| compound | case | theory | remark | energy relative to bulk rutile (P42/mnm) and isolated H2O at 0 K [meV per cation] | relative energy of the corresponding bulk phase (bulk rutile, P42/mnm, taken as zero) [meV per cation] |
|---|---|---|---|---|---|
| unsupported (001) thin film of brookite-phase TiO2 with 6 cation layers | indexed in a 9.2 × 5.4 × 5.1 Å basis, double-sided H2O adsorption, 7 per side per 50 Å² cell | r2SCAN+rVV10 | not checked against measurements; these methods wrongly put other TiO2 phases below rutile | -267.6 | -15.8 |